First-principles data

Q: What does OFR2 give for Ga substituting for V in alpha-V2O5 [Pmmn] (1 in 8)?
A: The net spin magnetization integrated over the cell is 2 μB and the maximum site-projected spin moment is 1.221 μB.

Q: What does r²SCAN give for a Sn-for-Pt substitution (Sn_{Pt}) in CuAu-I-type PtMn (1/16 substitution)?
A: The net spin magnetization integrated over the cell is 0.000 μB.

Task: estimate the MS-PBEl result for a La-for-Sr substitution (La_{Sr}) in cubic BaSr2O [#227] (1/16 substitution) (remark: doubtful: the moment doesn't fit the electron count, so bands are partly filled on this k-mesh).
Answer: net spin magnetization integrated over the cell 0.777 μB and maximum site-projected spin moment 0.103 μB

Q: What does r²SCAN give for Ti substituting for In in InGaAlSb3 [P2] (1 in 4)?
A: The net spin magnetization integrated over the cell is 1 μB and the maximum site-projected spin moment is 0.955 μB.

Task: estimate the r2SCAN+D3(BJ)-ATM result for a neutral missing Al atom (v_{Al}) (site 1 of 5) in monoclinic Al5NAs4 [#8] (cell size N_atoms = 30).
Answer: net spin magnetization integrated over the cell 1 μB and maximum site-projected spin moment 0.304 μB

Task: estimate the r²SCAN result for a neutral missing Bi atom (v_{Bi}) (site 1 of 2) in rhombohedral MnBi2GeS6 [#146] (cell size N_atoms = 30) (remark: not the ground state; doubtful: the cells may differ in a second way, such as a distortion that only some of them made, so their differences needn't come from the stated change).
Answer: net spin magnetization integrated over the cell 10 μB and maximum site-projected spin moment 4.206 μB

Task: estimate the PBEsol result for a Ru-for-Ta substitution (Ru_{Ta}) (3-fold site) in hexagonal perovskite Ba5Ta4O15 (1/4 substitution).
Answer: net spin magnetization integrated over the cell 3 μB and maximum site-projected spin moment 1.408 μB

Task: estimate the WC result for a neutral missing N atom (v_{N}) (site 2 of 2) in trigonal Al2NP [#156] (cell size N_atoms = 32) (remark: doubtful).
Answer: net spin magnetization integrated over the cell 0.941 μB

Task: estimate the r²SCAN result for a Re-for-Te substitution (Re_{Te}) in alpha-TeO2 [#92] (1/8 substitution).
Answer: net spin magnetization integrated over the cell 3 μB

Task: estimate the LDA result for a neutral Cl vacancy (1-fold site) in MnGe2Cl6 [C2/m] (27-atom cell).
Answer: net spin magnetization integrated over the cell 14.04 μB and maximum site-projected spin moment 4.395 μB

Task: estimate the LDA result for a Na-for-Ta substitution (Na_{Ta}) in wolframite-type GaTaO4 (1/8 substitution).
Answer: net spin magnetization integrated over the cell 4 μB and maximum site-projected spin moment 0.703 μB

Task: estimate the PBEsol result for a Zn-for-Ni substitution (Zn_{Ni}) (site 1 of 3) in tetragonal CoNi3CuAl5 [#99] (1/12 substitution) (remark: doubtful).
Answer: net spin magnetization integrated over the cell 1.587 μB

Task: estimate the LDA result for Pb substituting for Ga (site 2 of 3) in GaAlO3 [Cm] (1 in 9).
Answer: net spin magnetization integrated over the cell 0.926 μB and maximum site-projected spin moment 0.408 μB

Q: What does LDA give for a S-for-Cl substitution (S_{Cl}) in monoclinic SrH4O2Cl2 [#15] (1/8 substitution)?
A: The net spin magnetization integrated over the cell is 1 μB and the maximum site-projected spin moment is 0.716 μB.

Task: estimate the HSE12 result for a neutral missing S atom (Va_{S}) (site 2 of 3) in trigonal Mo2V2S3Te5 [#156] (cell size N_atoms = 36).
Answer: net spin magnetization integrated over the cell 8.045 μB and maximum site-projected spin moment 1.926 μB

Q: What does r2SCAN+D3(BJ) give for a Sb-for-S substitution (Sb_{S}) (site 1 of 8) in trigonal HfZr2SnS8 [#156] (1/24 substitution) (remark: doubtful: the moment doesn't fit the electron count, so bands are partly filled on this k-mesh)?
A: The net spin magnetization integrated over the cell is 0.750 μB and the maximum site-projected spin moment is 0.213 μB.

Task: estimate the PBEsol result for a Pt-for-Mg substitution (Pt_{Mg}) in cubic MgO2 [#205] (6.25% Pt-doped) (remark: doubtful: the cell's symmetry or starting geometry may have kept it from a lower structure).
Answer: net spin magnetization integrated over the cell 2 μB and maximum site-projected spin moment 1.144 μB

Q: What does PBEsol+D3(BJ) give for a Sb-for-S substitution (Sb_{S}) (5-fold site) in orthorhombic SrSnS3 [#63] (1/18 substitution) (remark: doubtful: the moment doesn't fit the electron count, so bands are partly filled on this k-mesh)?
A: The net spin magnetization integrated over the cell is 0.777 μB and the maximum site-projected spin moment is 0.215 μB.

Task: estimate the LDA result for a neutral As-on-In antisite defect (As_{In}) (site 3 of 6) in triclinic In6GaNAs6 [#1] (cell size N_atoms = 42) (remark: doubtful).
Answer: net spin magnetization integrated over the cell 0.178 μB and maximum site-projected spin moment 0.045 μB

Q: What does MS0 give for a W-for-Nb substitution (W_{Nb}) in triclinic NbSe2Cl2 [#2] (1/6 substitution)?
A: The net spin magnetization integrated over the cell is 0.999 μB and the maximum site-projected spin moment is 0.197 μB.

Task: estimate the r²SCAN result for a Sr-for-Ca substitution (Sr_{Ca}) in trigonal CaMnF6 [#149] (1/6 substitution).
Answer: net spin magnetization integrated over the cell 18 μB and maximum site-projected spin moment 2.564 μB

Q: What does r²SCAN give for a neutral missing Al atom (v_{Al}) in hexagonal In2AlN3 [#186] (cell size N_atoms = 48)?
A: The net spin magnetization integrated over the cell is 3 μB and the maximum site-projected spin moment is 0.711 μB.

Task: estimate the LDA result for a Ta-for-Ag substitution (Ta_{Ag}) in trigonal AgAlS2 [#156] (1/9 substitution) (remark: doubtful: the moment doesn't fit the electron count, so bands are partly filled on this k-mesh).
Answer: net spin magnetization integrated over the cell 1.851 μB and maximum site-projected spin moment 0.781 μB

Q: What does vdW-DF-cx give for neutral interstitial Fe (Fe_{i}) in trigonal BaFeS2O8 [#147] (cell size N_atoms = 36)?
A: The net spin magnetization integrated over the cell is 16 μB and the maximum site-projected spin moment is 3.584 μB.

Task: estimate the r2SCAN+D3(BJ) result for a neutral Ca interstitial in CaIn2TiO6 [R3] (40-atom cell).
Answer: net spin magnetization integrated over the cell 1.926 μB and maximum site-projected spin moment 0.670 μB

Q: What does MS0 give for a Na-for-Zn substitution (Na_{Zn}) (site 2 of 8) in trigonal ZnS [#156] (1/24 substitution) (remark: doubtful)?
A: The net spin magnetization integrated over the cell is 0.129 μB and the maximum site-projected spin moment is 0.024 μB.

Task: estimate the PBEsol result for a P-for-Se substitution (P_{Se}) in orthorhombic SrFe2OSe2 [#59] (1/8 substitution) (remark: not the ground state; doubtful: the moment doesn't fit the electron count, so bands are partly filled on this k-mesh).
Answer: net spin magnetization integrated over the cell 23.63 μB and maximum site-projected spin moment 2.825 μB

Q: What does HSE06+SOC give for a Ru-for-Se substitution (Ru_{Se}) (site 2 of 2) in 3R-GaSe (1/14 substitution)?
A: The net spin magnetization integrated over the cell is 1.987 μB, the maximum site-projected spin moment is 1.794 μB and the maximum on-site orbital magnetic moment (absolute value) is 0.265 μB.

Task: estimate the BEEF-vdW result for a neutral missing In atom (v_{In}) in orthorhombic In2GaAlN4 [#38] (cell size N_atoms = 32).
Answer: net spin magnetization integrated over the cell 3.001 μB and maximum site-projected spin moment 0.519 μB

Q: What does r²SCAN give for Ba substituting for K in KNaRu2O6 [C2/c] (1 in 4) (remark: not the ground state; doubtful: two programs disagree under PBEsol)?
A: The net spin magnetization integrated over the cell is 7 μB.

Q: What does r²SCAN give for a neutral missing K atom (v_{K}) in orthorhombic RbKPdBr4 [#47] (cell size N_atoms = 28)?
A: The net spin magnetization integrated over the cell is 1 μB and the maximum site-projected spin moment is 0.122 μB.

Task: estimate the TPSS result for a neutral missing O atom (v_{O}) (site 8 of 10) in triclinic Li6CuB4O10 [#1] (cell size N_atoms = 42).
Answer: net spin magnetization integrated over the cell 2 μB and maximum site-projected spin moment 0.612 μB